Computed values

* orthorhombic TiGeO4 [No. 65]: an optimally tuned hybrid (PBE-based) tuned short-range exact-exchange admixture 24.7 %, Wannier spread Ω of the orbital used for tuning 0.91 Å²